Simulation summary

## a-Si3N4 with 4.3 NH2/nm² and 4.3 NH/nm², reaction [C2F3O2]* + Ru(EtCp)2 → EtCp* + [C2F3O2]Ru(EtCp) (Ru(EtCp)2 = bis(ethylcyclopentadienyl)ruthenium) at a full inhibitor layer of CF3COOH (bound by CF3COOH + NH2* → C2O2F3* + NH3; 3.4 per nm²), 1.16 nm² supercell, gas pressure 10 Pa
transition-state theory on rev-vdW-DF2//r2SCAN+rVV10 results
remark: not checked against measurements; a structure isn't fully relaxed; from a constrained structure, not a true saddle; its edge-sharing tetrahedra may be unusually reactive; one patch of a glass that a learned potential made; other bonds change too; the slab has a lower form; with estimated vibrations
log10 of the rate constant from the adsorbed state in s⁻¹ at 250 °C: -41.3